DFT results

triclinic HeZr3Ni6Si6 [P-1] (no spin) was studied in r2SCAN, where its E_f equals -0.5 eV per atom.